Calculated properties

| Compound | Case | Theory | Remark | Result |
|---|---|---|---|---|
| clean Cu(111) surface | bis(ethylcyclopentadienyl)ruthenium adsorbed on a full inhibitor layer of pyrrole (bound by pyrrole → C4H4N* + ½ H2; 4.0 per nm²), surface cell area 1.48 nm² | transition-state theory on rev-vdW-DF2//r2SCAN+rVV10 | not checked against measurements; with estimated vibrations | Arrhenius desorption activation energy of the intact molecule at 250 °C 0.81 eV; log10 of the rate coefficient for molecular desorption in s⁻¹ at 150 °C 8.5; log10 of the rate coefficient for molecular desorption in s⁻¹ at 250 °C 10.4; log10 of the rate coefficient for molecular desorption in s⁻¹ at 350 °C 11.7 |
| reduced-density amorphous InGaZnO4 (ρ = 5.53 g cm⁻³) | Ga atom (neighbours O at 1.79, 1.80, 1.89 and 1.93 Å; nearest metal In at 3.04 Å), defect-free quenched configuration #5 | r²SCAN | not checked against measurements; a learned potential made the glass | initial-state chemical shift of the Ga 1s binding energy from its mean in the defect-free film 0.54 eV |
| perovskite SrTiO3 with 3 Ba for Sr in 4 formula units | lowest arrangement found, (110) film at 0% biaxial strain, space group Pm, pseudocubic axes a ≤ b | DFT-LDA | not checked against measurements; for one orientation of the dopants; the cell is polar, so this may be a frozen ferroelectric's response; omits the quantum motion that keeps real SrTiO3 non-polar; includes local shifts around the defects | ionic polarization calculated from formal charges 15.6 μC cm⁻² |
| first transition state for cleavage of the Si–Ge bond in the SiGe cluster model Si(GeH3)3-GeH3 by HF2⁻ in aqueous solution | 3 further explicit waters, etchant at 1 mol/L, associative path; at this point: Si-F forms and 2 H transfers | B3LYP-D4/C-PCM | - | Si(central)–Ge(leaving) bond length 2.392 Å; absolute value of the imaginary frequency 74 cm^-1; r(Si–F, forming) 2.053 Å; forming bond–leaving group bond angle 82 ° |
| the gas-phase ligand exchange TaF5 + SiH3N(CH3)2 → Ta(N(CH3)2)F4 + SiH3F | - | transition-state theory with Eckart tunneling on ωB97M-V//ωB97X-D3(BJ) | not checked against measurements; overstated, as the saddle lies below the reactants | log10 k at 100 °C (high-pressure limit, k in cm³ molecule⁻¹ s⁻¹) -12.1; log10 k at 200 °C (high-pressure limit, k in cm³ molecule⁻¹ s⁻¹) -12.8; log10 k at 300 °C (high-pressure limit, k in cm³ molecule⁻¹ s⁻¹) -13.3; log10 k at 400 °C (high-pressure limit, k in cm³ molecule⁻¹ s⁻¹) -13.5 |
| c-In2O3 | complex formed by a vacant O site and a substitutional N impurity at the O site, charge +1, C1 symmetry, atom: the defect's N, with 4 In as neighbours | r²SCAN | - | ω_E (stiffest axis, all other atoms clamped) 644 cm^-1; Einstein-oscillator wavenumber ν̃_E for one atom vibrating along its second-stiffest axis in an otherwise rigid lattice 542 cm^-1; single-atom vibrational frequency in the softest direction with all other atoms frozen 444 cm^-1 |
| Si–N bond cleavage in Si(NHSiH3)(OSiH3)(OH)-NHSiH3 (silicon oxynitride cluster model) by H2O in aqueous solution | 3 additional explicit water molecules, pure water, associative mechanism | r2SCAN-D4/SMD//B3LYP-D4 | this method missed its lab check; in ωB97M-V/SMD it lies below a neighboring minimum, so is no barrier from that side | free energy of activation from the separated reactants to the first transition state at 25 °C (Si–O bond formation with 2 hydrogen transfers) 67.6 kJ/mol; ΔG‡(TS2, H transfer) measured from the separated reactants at 25 °C 67.0 kJ/mol; free energy at 25 °C of the third activated complex (cleavage of the Si-N bond) with the separated reactants taken as zero 20.4 kJ/mol |
| PF3* → PF2* + F* on Ir(111) | - | harmonic transition-state theory on RPBE//rev-vdW-DF2 | - | log10 of the forward rate constant in s⁻¹ at 200 °C -3.5; log10 of the forward rate constant in s⁻¹ at 300 °C -0.7; log10 of the forward rate constant in s⁻¹ at 400 °C 1.3; log10 of the reverse rate coefficient in s⁻¹ per surface site at 300 °C, for unit coverages of the reacting species 4.9; log10 of the reaction probability per gas-surface collision at 300 °C -6.5 |